Simulation summary

When iridium germanide (IrGe2) (Pnnm) is calculated with PET-OMat-S (machine-learned potential) (remark: without LO-TO splitting), the maximum zone-center phonon frequency (no LO-TO splitting) is 258 cm⁻¹. We ran GGA-PBEsol on the Ta-Hf-W-Mo compound TaHfWMo (P4mm) (constrained to the TaNbWMo lattice) and found that its basal-plane resistivity scaling figure of merit (ρ0λ) is 5.038 10⁻¹⁶ Ω m² and its ρ0λ along c is 5.117 10⁻¹⁶ Ω m². We ran optB86b-vdW on BrCl3I8 (P1) (-2.25% isotropic strain within the (100) plane) and found that its calculated energy band gap is 1.4 eV. When Ag2GaSScSe3 (P1) is calculated with DFT-LDA, the heat of formation is -0.7 eV/atom. We ran GGA-PBEsol on Cu2S3SeSiZn (Cm) and found that its speed of sound (shear waves, polycrystal) is 2.806 km s⁻¹ and its θD from elastic constants is 355.2 K. When Ca6HfSe2S6 (Fm-3m) is calculated with HISS+SOC, the calculated energy band gap is 3.6 eV. We ran GGA-PBEsol on rubidium rhodium telluride (RbRhTe2) (P-3m1) (remark: without LO-TO splitting) and found that its maximum zone-center phonon frequency (no LO-TO splitting) is 203 cm⁻¹. We ran GGA-PBEsol on NaCuMgSnSe4 (I-4) and found that its atomic volume is 26 Å³/atom. When stannite CdCu2SiTe4 (+0.5% isotropic strain within the (001) plane) is calculated with evGW@r2SCAN, the calculated minimum direct energy gap is 1.157 eV. When Be2Cd2STe3 (P3m1) is calculated with revM11, the calculated energy band gap is 5.6 eV. When LiBC (P-6m2) is calculated with GGA-PBEsol, the heat of formation is -0.4 eV/atom. When AsIn2O8Ta (Cmmm) is calculated with r2SCAN+D3(BJ), the calculated energy band gap is 1.7 eV. We ran DFT-LDA on the Sr-Ag compound SrAg5 (F-43m) (under 2 GPa pressure) (remark: doubtful) and found that its near-Fermi-level density of states (DOS, window half-width ≈ 0.2 eV) is 0.503 states/eV per atom. We ran AFQMC on BaLi2O4Si (I-42m) and found that its crystal binding energy relative to isolated atoms is 5.487 eV/atom. When LuWN3 (Pm) is calculated with rev-vdW-DF2, the electron effective mass is 0.32 mₑ. When the Mn-Co-Sn compound MnCo2Sn3 (Cmmm) is calculated with HSE06 hybrid DFT (remark: doubtful: it relaxed to a cell whose proportions differ from the given one's by over 8%), the calculated energy band gap is 0.0 eV.